| Crystal | Case | Functional | Remark | Valence band offset (H-WTe2's edge minus the polar layer's) [eV] | Valence band edge of H-WTe2 relative to the vacuum below the polar layer [eV] | Conduction band offset (H-WTe2's edge minus the polar layer's) [eV] | Conduction band edge of H-WTe2 relative to the vacuum below the polar layer [eV] |
|---|---|---|---|---|---|---|---|
| monolayer H-WTe2 on a polar monolayer of CuInP2S6 | √3×√3 on 1×1 cells, rotated by 30°, the polar layer strained to fit, the polar layer's dipole towards H-WTe2, which lies on its side with the Cu | rev-vdW-DF2 | not checked against measurements | 1.017 | -5.500 | 0.366 | -4.366 |